First-principles data

## Ga2S5SrZn [P2_12_12_1, #19]
r2SCAN results
ΔEf: -1.19 eV atom⁻¹

## ThZr5Ni2 [Amm2]
r2SCAN results
net magnetic moment μ: 0.00 μB/atom

## MgMn2O2P2Sr2 [I-4m2, #119]
r2SCAN results
maximum local magnetic moment: 3.97 μ_B
saturation magnetic polarisation Js: 0.00 T
magnitude of the spin polarization at the Fermi level: 100 %
min(E_non-FM) − EFM: -57 meV per magnetic atom

## Ba2Cr3Hg6O24Os4Sc [R-3, #148]
HSE06 results
theoretical E_gap: 1.50 eV